The reaction Si-N + H2S → Si-SH + H-N of one molecule with one Si-N bond in a-SiOCN containing 11 at.% H (Si$_{40}$O$_{40}$N$_{18}$C$_{10}$H$_{14}$ cell) (at one 1.72 Å bond picked for a low transition state, with the attacked Si bonded to 1 O and 3 N, and the leaving N to 1 H and 2 Si at angles of 116° and 116° to the bond, at the transition state) was studied in r2SCAN+rVV10 (remark: the glass is a bond-switching model; the attacked bond doesn't fully break), where its Bader charge of the attacked Si equals 3.08 e, its Bader charge of the leaving N equals -1.81 e, its Bader charge of the molecule's S equals -0.58 e and its Bader charge of the transferred H equals 0.50 e. Within hybrid DFT (HSE06), an O vacancy near the interface of amorphous SiO2 on β-Ga2O3(-201) (6.1 Å into the β-Ga2O3 from interface 2, at a site bonded to 4 Ga) (remark: one site in one model) is found to have a net spin moment (charge state +2) of 0.00 μB and a shortest distance across the vacancy, Ga-Ga (charge state +2) of 3.34 Å. The complex formed by hafnium at the aluminum position and silicon at the aluminum position in α-Al$_2$O$_3$ (charge +1, spin 1/2, about C3 symmetry, nucleus: Si with 3 O at 1.68 Å, part of the defect and with the most spin) was studied in r2SCAN on HSE06 geometries (remark: this charge is never the stable one), where its net spin on the atom (in its Voronoi cell) equals 0.423 electrons. Ga single atom on pristine 1H-phase WSe$_2$ monolayer, free-standing was studied in HSE06+rVV10 on r2SCAN+rVV10 geometries (remark: not checked against measurements), where its barrier to pass through the sheet from its deepest site equals 3.45 eV. Within HSE06 ΔSCF on r2SCAN+rVV10 geometries, an N atom (bonded to C and W) of intact adsorbed W(NtBu)2(NMe2)2 on bare (100) face of MgO (coverage 0.57 × 10¹⁴ cm⁻²) (remark: not checked against measurements; less sure, as electrons probably drifted into a level that the hole pulls down) is found to have a core-level N 1s binding-energy shift (relative to N bonded to C and W in gaseous W(NtBu)2(NMe2)2) of -0.48 eV. Within PBE0-D3(BJ)//ωB97X-D3(BJ), the gas-phase dissociative electron attachment e⁻ + NiMe2(tmeda) → NiMe(tmeda) + CH3⁻ (tmeda: tetramethylethylenediamine) (remark: not checked against measurements) is found to have a thermochemical threshold energy at 0 K of 1.90 eV. Within DFT (PBEsol), the 8-formula-unit perovskite SrZrO$_3$ cell containing 1 Ga in place of Zr and 1 H on interstitial sites (0 K clamped monodomain response, lowest-energy atomic arrangement found, zero-stress geometry in P1, axes a$_{pc}$ ≤ b$_{pc}$ ≤ c$_{pc}$) (remark: the same calculation in r2SCAN+rVV10 missed its lab check; the cell is polar, so this may be a frozen ferroelectric's response) is found to have a lowest principal static permittivity of 29.8, a middle principal static permittivity of 32.1 and a highest principal static permittivity of 42.3. The reaction ZrH* + 3 F* → Zr vacancy + ZrHF3(g) at a top Zr atom (originally bonded to 6 F) on ZrF$_4$ in the amorphous phase (1.39 nm² surface cell) was studied in rev-vdW-DF2//r2SCAN+rVV10 (remark: not checked against measurements; one site of one small amorphous model), where its desorption energy of the etch product equals 2.67 eV.